DFT results

| Formula | Symmetry | Method | K0 [GPa] |
|---|---|---|---|
| Pd₆CuAg₂ | C2/m, #12 | r2SCAN | 159 |
| BaRh₅P₂ | Immm, #71 | r2SCAN | 146 |